Computed values

| formula | space group | system | method | V/N [A^3/atom] |
|---|---|---|---|---|
| tetragonal La1 Nb1 O6 Pb2 | P4/mmm | - | SevenNet-0 (machine-learned potential) | 16.5 |
| triclinic In4 S3 Se1 | P1 | under biaxial strain of -1.5% in the (001) plane | r2SCAN+D3(BJ) | 24.0 |